First-principles data

[PBEsol+U] lanthanum silver oxide LaAgO (space group P4/nmm), Mn_Ag, 1 in 8 (remark: doubtful: the moment doesn't fit the electron count, so bands are partly filled on this k-mesh): net spin moment of the cell = 5.055 μB, largest spin moment on one atom = 4.595 μB
[r²SCAN] manganese cobalt germanide Mn₂CoGe (space group F4̄3m): density of states within about 0.4 eV of the Fermi level = 0.569 states/eV per atom, spin polarisation near the Fermi level = -34.67 %, largest spin moment on one atom = 3.794 μB
[DFT-LDA] MgY3Sc3Se8 (space group R-3m): density of states within about 0.4 eV of the Fermi level = 0.318 states/eV per atom
[SCAN+rVV10] La-Ag-Al compound La₂AgAl₇ (space group P4mm): density of states within about 0.4 eV of the Fermi level = 0.357 states/eV per atom
[HSE] Mo-Ir compound MoIr₂ (space group Pnma), (100) slab, 9.5 Å film: work function = 4.86 eV
[HSE] titanium vanadium oxide Ti₃VO₈ (space group Immm), (001) slab, 9.7 Å film: density of states within about 0.2 eV of the Fermi level = 0.109 states/eV per atom, spin polarisation near the Fermi level = 100 %, largest spin moment on one atom = 1.569 μB
[GGA-PBEsol] Mg-Ga compound MgGa₅ (space group R32): lattice constant a = 5.129 Å, lattice constant c = 14.23 Å
[HSE] Mo-Ru compound MoRu₂, (0001)-oriented film, about 13 Å thick, with Co for the outermost Ru: net moment = 0.64 μB/atom
[BEEF-vdW] tantalum niobium titanium carbide TaNb₄TiC₃ (space group Cm), neutral V_Ta, 36-atom cell: density of states within about 0.4 eV of the Fermi level = 0.562 states/eV per atom
[r²SCAN] tungsten molybdenum silicide WMo₄Si₃ (space group I4/mcm): energy of formation = -0.36 eV/atom
[BLYP] La-Ru-Sn compound LaRuSn (space group C2/m): density of states within about 0.2 eV of the Fermi level = 0.444 states/eV per atom
[HSE] Nb-Au compound NbAu₂ (space group P6/mmm), Zn_Au, 1 in 18: density of states within about 0.4 eV of the Fermi level = 0.300 states/eV per atom
[GGA-PBEsol] calcium palladium silicide Ca₂Pd₂Si (space group Fdd2), neutral Pd_Ca, 30-atom cell: density of states within about 0.4 eV of the Fermi level = 0.365 states/eV per atom
[GGA-PBEsol] cubic UO₂, N_O, 1 in 16 (remark: doubtful): density of states within about 0.4 eV of the Fermi level = 1.456 states/eV per atom, spin polarisation near the Fermi level = 85.25 %
[r²SCAN] η-Ti₃N₂, (112̄0) slab, 6.0 Å film: mean distance to the nearest neighbour = 1.975 Å, distance between the film's outermost nuclei = 4.380 Å, shortest distance between two atoms = 1.887 Å
[HISS] barium strontium chromium fluoride BaSr₂CrF₈ (space group P1̄): net moment = 0.33 μB/atom
[r²SCAN] niobium telluride Nb₃Te (space group Pm3̄n), N_Te, 1 in 8: density of states within about 0.4 eV of the Fermi level = 0.515 states/eV per atom
[SevenNet-0+D3(BJ) (machine-learned potential)] hafnium zirconium tin sulfide Hf₂ZrSn₂S₁₀ (space group Cm): volume = 21.7 Å³/atom
[HSE] Sn₃Ge₃Se₅Te (space group P3m1), neutral Seᵢ, 36-atom cell, from the pure elements (remark: doubtful: it includes the strain energy of another functional's geometry): defect formation energy = 2.19 eV
[GGA-PBEsol] Ba2Ag4Ga3Al (space group C222), Cd substituting for Ag (site 1 of 3), 1 in 12: density of states within about 0.4 eV of the Fermi level = 0.579 states/eV per atom
[r²SCAN] Cr-Ir-Zn compound CrIr₂Zn (space group P4/mmm): lattice constant a = 2.737 Å, lattice constant c = 7.090 Å
[r²SCAN] Ir-Cu-Al compound IrCu₂Al₉ (space group P4/mmm), neutral V_Ir, 48-atom cell: density of states within about 0.4 eV of the Fermi level = 0.335 states/eV per atom
[GGA-PBEsol] La₄GeAsS₂ (space group P2/m), neutral Ge_S (site 1 of 2), 32-atom cell, from the pure elements: defect formation energy = 3.25 eV
[r2SCAN+SOC] lutetium copper silicide LuCu₂Si₂ (space group I4/mmm), (100) slab, 7.7 Å film: surface energy = 1.83 J/m2